dissociative electron attachment to gas-phase MoO₂Cl₂ yielding Cl⁻ and MoO₂Cl | B2GP-PLYP-D3(BJ)//ωB97X-D3(BJ) (remark: not checked against measurements) | thermochemical threshold at 0 K: 0.85 eV